potassium copper silver phosphide K4CuAgP2 [C2/m, monoclinic], +1% equibiaxial strain in (100) by SevenNet-l3i5 (machine-learned potential) -> cell volume per atom 28.2 A^3/atom
palladium nickel boride Pd2NiB3 [Cmcm, orthorhombic], under uniaxial strain of +1% in the [010] direction by CHGNet 0.3.0 (machine-learned potential) -> cell volume per atom 9.9 A^3/atom